| Compound | Symmetry | Case | Theory | Remark | Result |
|---|---|---|---|---|---|
| FePtNi₂ | Imma | (110)-oriented surface, 8.5-Å-thick slab | DFT (PBEsol) | - | net magnetization 1.16 μB per atom |
| thorium silicate (ThSiO₄) | - | slab model of the (110) surface, ca. 13 Å thick, outermost oxygen exchanged for sulfur | DFT (PBEsol) | - | IP 5.95 eV |
| Si₈Ge₃C₅ | I-4m2 | - | DFT (PBEsol) | - | volume 13.7 Å³/atom |
| NaCu₂ | Fd-3m | neutral missing Na atom (VNa), supercell of 48 atoms, under copper-rich conditions | DFT (PBEsol) | doubtful | E_f 1.60 eV |
| ordered Hf₀.₅Zr₀.₅N | P-6m2 | neutral missing Zr atom (VZr), 36 atoms/cell | DFT (PBEsol) | - | average DOS within approximately ±0.4 eV of the Fermi level 0.256 states/eV per atom |
| cobalt (Co) | - | slab model of the (0001) surface, ca. 14 Å thick, outermost cobalt exchanged for iron | DFT (PBE) | - | workfunction 4.89 eV |
| Co₂NiSi₆ | I4/mmm | (100)-oriented surface, 3.8-Å-thick slab | DFT (PBEsol) | - | workfunction 4.81 eV |
| Li₅Sn₂ | R-3m | (0001)-oriented surface, 13.2-Å-thick slab | r2SCAN meta-GGA | doubtful: it includes the strain energy of another functional's geometry | specific surface energy 0.81 J m⁻² |